Simulation summary

Ga2AlSbAs2 [Cm]
functional: DFT (r2SCAN)
mean Sb-site bond distance (CN = 4): 2.631 Å

SbGa3Se4Te2 [Cm]
functional: hybrid DFT (HSE06)
mean Sb-site bond distance (CN = 4): 2.879 Å

Al3SbS4Se2 [Cm, No. 8]
functional: hybrid DFT (HSE06)
mean Sb-site bond distance (CN = 4): 2.661 Å

In4Al2NSb5 [Pm, No. 6]
functional: DFT (r2SCAN)
mean Sb-site bond distance (CN = 4): 2.761 Å